Simulation summary

| crystal | system | functional | remark | reaction energy per pair of charges placed on the surfaces, relative to the clean slab (negative if favourable) [eV] | ΔIP vs. bare film (bulk VBM reference, mean of both surfaces) [eV] |
|---|---|---|---|---|---|
| a free-standing (011) film of 12 cation layers cut from polar orthorhombic (Pca21) HfO2 | polar axis c, 1×2 cell, with 1 × (O²⁻ added on the positive face and O²⁻ taken off on the negative face) per 74 Å² cell | one-shot HSE06 on r2SCAN+rVV10 orbitals and geometries | not checked against measurements; the bare film is only metastable | -2.527 | 0.02 |